{"formula": "gas-phase reaction SiHMe3 → SiMe2 + CH4", "xc": "r2SCAN-D4//PBE0-D3(BJ)", "enthalpy change of the reaction at 298 K [kJ mol⁻¹]": 234.9}
{"formula": "gas-phase reaction SiCl(CH3)3 + Si(O)(OSiH3)3 → SiCl(CH2)(CH3)2 + Si(OH)(OSiH3)3", "case": "second reactant: a molecular model of a non-bridging oxygen, which is an Si-O radical; surface modeled: silica", "xc": "ωB97M-V//ωB97X-D3(BJ)", "remark": "not checked against measurements", "ΔH of reaction at 298 K [kJ mol⁻¹]": -81.3, "reaction free energy ΔG at 100 °C and 1 bar [kJ mol⁻¹]": -84.6, "reaction free energy ΔG at 200 °C and 1 bar [kJ mol⁻¹]": -85.9, "reaction free energy ΔG at 300 °C and 1 bar [kJ mol⁻¹]": -87.4, "reaction free energy ΔG at 400 °C and 1 bar [kJ mol⁻¹]": -89.0}
{"formula": "gas-phase reaction Bi(NEt2)3 + NH3 → Bi(NH2)(NEt2)2 + HNEt2", "xc": "r2SCAN-D4//PBE0-D3(BJ)", "remark": "not checked against measurements", "enthalpy change of the reaction at 298 K [kJ mol⁻¹]": 1.8}
{"formula": "gas-phase reaction Al(C2H5)I2 → AlHI2 + C2H4", "xc": "ωB97M(2)//PBE0-D3(BJ)", "remark": "the same calculation in ωB97M-V missed its lab check", "molar reaction enthalpy at 298 K [kJ mol⁻¹]": 132.6}
{"formula": "the gas-phase abstraction MoF6 + SiCl3 → MoF5 + SiCl3F", "xc": "CCSD(T)//ωB97X-D3(BJ)", "remark": "the same calculation in ωB97M-V missed its lab check on transition metals' reaction enthalpies", "ΔH of reaction at 298 K [kJ mol⁻¹]": -295.1}
{"formula": "gas-phase ligand exchange between GeH4 and SiH2Cl2 to form GeH3Cl and SiH3Cl", "xc": "PW6B95-D3(BJ)//ωB97X-D3(BJ)", "remark": "not checked against measurements", "ΔH of reaction at 298 K [kJ mol⁻¹]": 27.2}
{"formula": "the gas-phase reaction NbEt5 → NbHEt4 + C2H4", "xc": "ωB97M-V//PBE0-D3(BJ)", "remark": "not checked against measurements", "enthalpy change of the reaction at 298 K [kJ mol⁻¹]": 99.6, "ΔG_rxn at 298 K and 1 bar [kJ mol⁻¹]": 49, "ΔG_rxn at 500 K and 1 bar [kJ mol⁻¹]": 14, "ΔG_rxn at 700 K and 1 bar [kJ mol⁻¹]": -19}
{"formula": "gas-phase reaction SiH2Br2 → SiBr2 + H2", "xc": "ωB97M(2)//PBE0-D3(BJ)", "enthalpy change of the reaction at 298 K [kJ mol⁻¹]": 141.2}
{"formula": "gas-phase reaction Cr(acac)3 + HF → CrF(acac)2 + Hacac", "case": "acac: acetylacetonato", "xc": "r2SCAN-D4//PBE0-D3(BJ)", "remark": "not checked against measurements", "enthalpy change of the reaction at 298 K [kJ mol⁻¹]": 80.3}
{"formula": "the gas-phase reaction WOCl4 → WCl4 + O", "xc": "ωB97M-V//PBE0-D3(BJ)", "remark": "not checked against measurements; unsure, as CCSD(T) disagrees", "molar reaction enthalpy at 298 K [kJ mol⁻¹]": 558.9}
{"formula": "oxidative addition reaction Ru(CO)3 + SiH2Cl2 → RuH(SiHCl2)(CO)3 in the gas phase", "xc": "r2SCAN-D4//ωB97X-D3(BJ)", "remark": "the same calculation in ωB97M-V missed its lab check on transition metals' reaction enthalpies", "ΔH of reaction at 298 K [kJ mol⁻¹]": -185.8}
{"formula": "gas-phase reaction BiH2(OtBu) → BiH + tBuOH", "xc": "r2SCAN-D4//PBE0-D3(BJ)", "remark": "not checked against measurements; spin-orbit coupling is treated only roughly", "enthalpy change of the reaction at 298 K [kJ mol⁻¹]": -2.6}